First-principles data

With r2SCAN+rVV10 with HSE06 band edges, we obtain for Cu-site Cr (Cr_Cu) in monoclinic ordered CuInTe1.5S0.5 (space group #5) a number of unpaired electrons in the +1 charge state of 4 and a number of unpaired electrons in the 0 charge state of 5. Calculations on a vacant Ti site (Va_Ti) in geikielite (MgTiO3) (space group #148) with r2SCAN with HSE06 band edges yield a number of unpaired electrons in the -4 charge state of 0.00. Calculations on a Ge-on-Mg antisite defect (Ge_Mg) in monoclinic MgGeN2 (space group #8) (Wyckoff site 2a, x = 0, y = 0, z = 0) with r2SCAN with HSE06 band edges (remark: further charges may be stable) yield a number of unpaired electrons in the +2 charge state of 0.00 and a number of unpaired electrons in the +1 charge state of 1. With r2SCAN with HSE06 band edges, we obtain for N on O's site in wolframite-type MgWO4 (space group P2/c) (site 4g at 0.28 0.39 0.06) (remark: further charges may be stable) a number of unpaired electrons in the +3 charge state of 0.00, a number of unpaired electrons in the +1 charge state of 0.00, a number of unpaired electrons in the 0 charge state of 1 and a number of unpaired electrons in the -1 charge state of 0.00. Calculations on a native Ag interstitial (Ag_i) in monoclinic AgZnPO4 (space group #14) with r2SCAN with HSE06 band edges yield a number of unpaired electrons in the +1 charge state of 0.00, a number of unpaired electrons in the 0 charge state of 1 and a number of unpaired electrons in the -1 charge state of 0.00. With r2SCAN+rVV10 with HSE06 band edges, we obtain for O-site F (F_O) in orthorhombic Bi3B5O12 (space group #62) (multiplicity 4, Wyckoff letter c, fractional position 0.34, 0.25, 0.15) a number of unpaired electrons in the +1 charge state of 0.00, a number of unpaired electrons in the 0 charge state of 1 and a number of unpaired electrons in the -1 charge state of 0.00. Calculations on F-site O (O_F) in orthorhombic Ba2BN2F (space group #62) with r2SCAN with HSE06 band edges (remark: further charges may be stable) yield a number of unpaired electrons in the 0 charge state of 1 and a number of unpaired electrons in the -1 charge state of 0.00. With r2SCAN with HSE06 band edges, we obtain for Mo vacancy in Sr2CaMoO6 (space group P21/c) a number of unpaired electrons in the +4 charge state of 0.00, a number of unpaired electrons in the +3 charge state of 1, a number of unpaired electrons in the +2 charge state of 2, a number of unpaired electrons in the 0 charge state of 0.00, a number of unpaired electrons in the -1 charge state of 1 and a number of unpaired electrons in the -2 charge state of 0.00. Calculations on a native O interstitial (O_i) in monoclinic Tm4O4(BO3)Cl (space group #14) with r2SCAN with HSE06 band edges yield a number of unpaired electrons in the +1 charge state of 1, a number of unpaired electrons in the 0 charge state of 0.00, a number of unpaired electrons in the -1 charge state of 1 and a number of unpaired electrons in the -2 charge state of 0.00. Calculations on N-site C (C_N) in orthorhombic Ba2VN3 (space group #64) (reduced coordinates (0.25, 0.28, 0.25), position 8e) with r2SCAN with HSE06 band edges (remark: further charges may be stable) yield a number of unpaired electrons in the +1 charge state of 2, a number of unpaired electrons in the 0 charge state of 1 and a number of unpaired electrons in the -1 charge state of 0.00. Calculations on a Mg-on-Ba antisite defect (Mg_Ba) in hexagonal Ba3MgSb2O9 (space group #194) (crystallographic site 4f, x/a = 1/3, y/b = 2/3, z/c = 0.09) with r2SCAN with HSE06 band edges yield a number of unpaired electrons in the +1 charge state of 1, a number of unpaired electrons in the 0 charge state of 0.00 and a number of unpaired electrons in the -2 charge state of 0.00. Calculations on a vacant Sb site (Va_Sb) in hexagonal K6Na3GaSb4 (space group #194) (Wyckoff site 2a, x = 0, y = 0, z = 0) with r2SCAN+rVV10 with HSE06 band edges (remark: further charges may be stable) yield a number of unpaired electrons in the +3 charge state of 0.00, a number of unpaired electrons in the +2 charge state of 1 and a number of unpaired electrons in the +1 charge state of 0.00. Calculations on Te-site N (N_Te) in orthorhombic BaYCuTe2Se (space group #63) with r2SCAN+rVV10 with HSE06 band edges (remark: further charges may be stable) yield a number of unpaired electrons in the 0 charge state of 1 and a number of unpaired electrons in the -1 charge state of 0.00. Calculations on a Mn-on-Cr antisite defect (Mn_Cr) in rhombohedral K3MnCrO8 (space group #160) with r2SCAN with HSE06 band edges (remark: further charges may be stable) yield a number of unpaired electrons in the +1 charge state of 0.00 and a number of unpaired electrons in the 0 charge state of 1. Calculations on Sn-site Mg (Mg_Sn) in rutile SnO2 with r2SCAN with HSE06 band edges yield a number of unpaired electrons in the +1 charge state of 1, a number of unpaired electrons in the 0 charge state of 0.00, a number of unpaired electrons in the -1 charge state of 1 and a number of unpaired electrons in the -2 charge state of 0.00. Calculations on Al-site Mg (Mg_Al) in tetragonal CuHg2AlS4 (space group #82) with r2SCAN with HSE06 band edges yield a number of unpaired electrons in the 0 charge state of 1 and a number of unpaired electrons in the -1 charge state of 0.00.